Task: estimate the r2SCAN on HSE06 geometries result for Pb on Zr's site in monoclinic ZrO2 [P21/c] (charge +1, spin 1/2, about C1 symmetry, nucleus: Zr with 7 O at 2.06 to 2.28 Å, 2.13 Å from the atom with the most spin).
Answer: quadrupole coupling eQVzz/h of ⁹¹Zr -22.1 MHz and net spin on the atom (in its Voronoi cell) -0.007 electrons

Q: What does PBEsol on HSE06 geometries give for W on Hf's site next to a vacancy of Zr in HfZrO4 [Pc] (polar orthorhombic phase, Hf and Zr in alternate (001) planes, charge -1, spin 1/2, about C1 symmetry, nucleus: Zr with 7 O at 2.04 to 2.31 Å, 3.22 Å from the atom with the most spin) (remark: this charge is never the stable one; the sign means little, as η is near 1)?
A: The quadrupole coupling eQVzz/h of ⁹¹Zr is 15.8 MHz.